First-principles data

Formula & Symmetry & System & measured & Method & Remark & Result \\
\hline
BeO & P4₂/mnm & under biaxial strain of +1% in the (100) plane & unstrained BeO (P63mc): band gap = 10.5 eV & DFT (LDA) & - & calculated smallest direct gap 7.109 eV \\
powellite (CaMoO₄) & - & applied [110]–[001] shear of +6.75% & - & vdW-DF2 & doubtful & hole mass (harmonic mean over directions) 2.386 m_e \\